crystal  case  theory  remark  result
Al at the symmetric (11-23)[1-100] tilt GB in Ru (hcp)  substitutional (Ru replaced), solute loading 3.63 atoms per nm²  r2SCAN + Landauer transport  this method missed its lab check on pure metals' clean boundaries; may not be converged  impurity-induced excess boundary resistance (resistance × area) 0.016 fΩ m²; RA 0.665 fΩ m²; mean probability of electron backscattering at the interface 53.7 %; G/A (Landauer) 0.8070 ×10¹⁵ S/m²
gaseous YI2(OH)  name: hydroxodiiodoyttrium  PBE0-D3(BJ)//ωB97X-D3(BJ)  not checked against measurements; probably a little low, as the bonds to iodine come out too short  vertical first electron affinity 1.17 eV; first VDE of the corresponding monoanion 1.42 eV